monoclinic HfO2, defect pair of F at the O position and H in an interstitial position, O site in a shell of 3 Hf, mean radius 2.08 Å, charge states +2 and +1 with net moments of 0 μB and 1 μB respectively
functional: DD-r2SCAN + one-dimensional multiphonon theory with HSE06 coupling
remark: one charge is never the lowest (negative U); the pair isn't bound at some charges; from an extrapolated curve; near or past the s-wave limit, so it only shows fast capture; such values missed their lab check badly, and real capture can be far faster
direct multiphonon capture cross-section at 300 K (electron capture at charge +2): 2.1e-12 cm²